Computed values

When a Zn atom (with a share of the trapped electrons; neighbours O at 2.02, 2.04 and 2.19 Å; nearest metal Ga at 2.64 Å; 1.73 Å from the defect) at an O vacancy (charge 0; the missing O was bonded to 1 In, 2 Ga and 1 Zn; nearest metals Ga at 1.5 Å, Zn at 1.7 Å, Ga at 2.4 Å, In at 2.5 Å and In at 3.5 Å) in InGaZnO4 (amorphous, quench rate = 270 K/ps) is calculated with LAK ΔSCF on r²SCAN geometries (remark: not checked against measurements; a learned potential made the glass), the XPS chemical shift ΔE_b of the Zn 2p level relative to its mean in the defect-free film is 0.04 eV.

We ran ωB97M-V//r²SCAN+rVV10 on the reaction HfCl4 → HfCl3* + Cl* on clean amorphous HfO2 (1.19 nm² supercell) (remark: r2SCAN+rVV10 missed its lab check on barriers; an unconfirmed saddle; one patch of a glass that a learned potential made; other bonds change too) and found that its energy of the transition state with respect to the separated reactants is -3.92 eV.

When BF3 adsorbed on Ru(0001), with a full layer of H in fcc hollows (coverage 0.99 per nm², intact) is calculated with r²SCAN+rVV10, the net QTAIM charge of the adsorbate is -0.04 e and the work function change upon adsorption is -0.01 eV.

When α-cristobalite SiO2(101) with 4.9 F per nm² and adsorbed H2O (molecular adsorbate, areal density 0.61 nm⁻²) is calculated with RPA+rSE@PBEsol//r²SCAN+rVV10 (remark: not checked against measurements), the adsorption energy, defined as E(adsorbate/surface) − E(surface) − E(free adsorbate) is -0.31 eV.